DFT results

Task: estimate the r²SCAN+rVV10 result for a Cl atom (in Cl2MoO; bonded to Mo, and to Ti of the surface; Cl-Mo 2.41 Å, Cl-surface Ti 2.46 Å) of reacted MoOCl4 (split into Cl2Mo (on Si and Ti), O (on Si and Ti) and 2 × Cl (on Ti)) on bare C54-phase TiSi2(001) (coverage 0.64 per nm²) (remark: the thin slab distorts; the surface is metastable, as it has a lower form; other products may be lower).
Answer: vertical distance above the highest heavy atom of the adsorbate-free surface 2.5 Å

Q: What does r2SCAN give for a vacancy of O next to a vacancy of O in wurtzite BeO (P63mc) (charge -2) (remark: leaves out electrons in basins with no nucleus)?
A: The q_Bader(Be) for one atom 0.9 Å from the defect center is 1.39 e, the q_Bader(Be) for one atom 1.2 Å from the defect center is 1.48 e, the average net Bader charge of 2 beryllium atoms at a distance of 2.0 Å from the defect centre is 1.67 e, the average net Bader charge of 4 oxygen atoms at a distance of 2.3 Å from the defect centre is -1.75 e, the average net Bader charge of 2 beryllium atoms at a distance of 2.6 Å from the defect centre is 1.63 e and the q_Bader(Be) for one atom 2.8 Å from the defect center is 0.60 e.

Task: estimate the r2SCAN result for B-doped InP (F-43m, 3.1×10²⁰ cm⁻³, 1.56% of In sites substituted) (periodic array of neutral dopants, at the undoped r2SCAN+rVV10 lattice, no spin-orbit coupling) (remark: not checked against measurements).
Answer: shift of the valence band maximum on doping, referenced to the host atomic cores -0.001 eV, VBM spectral weight 97 %, B share of the VB edge 0.1 %, shift of the conduction band minimum on doping, referenced to the host atomic cores -0.092 eV, CBM spectral weight 91 % and B contribution to the conduction band minimum 1.7 %

Q: What does rev-vdW-DF2 on r²SCAN+rVV10 geometries give for the reaction Hf-O + NH3 → Hf-NH2 + H-O of one molecule with one Hf-O bond in amorphous Hf2Si2O5N2 (at one 2.03 Å bond picked as typical, with the attacked Hf bonded to 5 O and 1 N, and the leaving O to 1 Si and 2 Hf at angles of 84° and 131° to the bond) (remark: the same calculation in r2SCAN+rVV10 missed its lab check on reaction energies; a learned potential made the glass; other bonds change too; the search is unsure in glasses with a metal; the attacked bond doesn't fully break)?
A: The ΔE_rxn (vs. free molecule + empty glass, negative = favourable) is 1.41 eV.

Task: estimate the HSE06 on r²SCAN geometries result for an O atom (neighbours Ga at 1.85 Å (which has 4 O), Ga at 1.87 Å (3 O), Zn at 2.15 Å (5 O); 3.6 Å from the defect) at an O vacancy holding one H (charge 0; as H on metal; the missing O was bonded to 2 Ga and 1 Zn; nearest metals Ga at 1.8 Å, Ga at 1.9 Å, Zn at 3.3 Å, Ga at 3.3 Å and Ga at 3.3 Å) in amorphous gallium-zinc oxide (2:1 Ga:Zn) (remark: a learned potential made the glass; the structure isn't a minimum in HSE06; it may ionize in a larger cell; this form is never the stable one in HSE06).
Answer: spin-up minus spin-down s-electron count in the atomic PAW sphere 0.008 electrons and p-orbital spin population in the atom's PAW sphere 0.063 electrons

Q: What does r²SCAN+rVV10 give for one CO molecule in amorphous TiSi2O6 (at one cell's lowest site, centred 2.62 Å from the nearest atom of the undisturbed glass, closest contact C to Ti 2.60 Å, at rest) (remark: a learned potential made the glass; bonds of the glass change; counted from a lower form of the glass)?
A: The highest harmonic frequency of the guest (host atoms fixed) is 2200 cm⁻¹, the harmonic vibrational frequency of the guest's 2nd highest mode with the glass atoms frozen is 300 cm⁻¹, the 3rd highest harmonic frequency from the guest-only partial Hessian is 240 cm⁻¹, the 4th highest harmonic frequency of the guest (host atoms fixed) is 130 cm⁻¹, the 5th highest harmonic frequency of the guest (host atoms fixed) is 100 cm⁻¹ and the 6th highest harmonic frequency of the guest (host atoms fixed) is 80 cm⁻¹.

Task: estimate the r2SCAN result for a silicon-on-arsenic substitution (SiAs) in Al8SbAs7 (F-43m) (an ordered alloy, on the 4b site with 4 Al neighbours at a mean 2.48 Å).
Answer: net atomic charge of Si from Bader analysis, defect charge state -1 -2.39 e

Q: What does HISS + transition-state theory with r²SCAN prefactors give for H interstitial in amorphous In-Hf-O (In:Hf = 5:1) (155-atom sample no. 5) (remark: a learned potential made the glass; the activation energy is too high, to judge by measurements on In-Ga-Zn oxides)?
A: The activation energy of the defect diffusion coefficient, charge +1, 100–400 °C is 1.20 eV and the log10 of the diffusion pre-exponential factor D0 in cm²/s, charge state +1, 100 to 400 °C is -1.0.